Calculated properties

| Crystal | Space group | Case | Method | Result |
|---|---|---|---|---|
| WPdPt | Cmcm | +3.6% biaxial strain in the (100) plane | EAM (force field) | lowest optical phonon at the zone centre (negative if imaginary) 34.29 cm⁻¹ |
| Y₂NiZn | No. 123 | at the lattice parameters of Y₂AuZn | WC | density of states within about 0.2 eV of the Fermi level 0.668 states/eV per atom; mean Fermi velocity 4.472 10⁵ m/s |